Calculated properties

With r²SCAN shifted to the HSE06 gap, we obtain for lithiowodginite (Ta3LiO8) a refractive index for 589 nm light polarised parallel to the b-axis of 2.12, an index of refraction at 41° to the a-axis for a wavelength of 589 nm of 2.15 and an index of refraction at 589 nm for light polarized 42° from the c-axis of 2.23.
With DFT-HSE06, we obtain for Nb2LaRb2O7Cl (space group P4/mmm) a calculated direct band gap of 2.97 eV and a calculated band gap in the presence of spin-orbit coupling of 2.89 eV.
Calculations on sodium thallium gold telluride (NaTlAu2Te2) (space group P-3m1) with r²SCAN+rVV10 yield an Im ε_inter at ħω = 3 eV of 14 and an Im ε_inter at ħω = 5 eV of 7.9.
With DFT-r2SCAN, we obtain for ScInSn2 (space group P4/mmm) a n(Sc 3d) per atom summed over filled states of 1.9, an E_F-referenced center of mass of the occupied Sc 3d partial DOS of -1.49 eV, a n(In 5s) per atom summed over filled states of 1.4, an E_F-referenced center of mass of the occupied In 5s partial DOS of -4.78 eV, a n(In 5p) per atom summed over filled states of 1.8 and an E_F-referenced center of mass of the occupied In 5p partial DOS of -3.90 eV.